Computed values

According to rVV10, BaSeSO6 (R3) (remark: doubtful) has a lattice constant c of 16.83 Å.

According to DFT (PBEsol), ReCrB2 (Amm2) has a transverse speed of sound in a polycrystal of 4.035 km/s and an elastic Debye temperature of 641.4 K.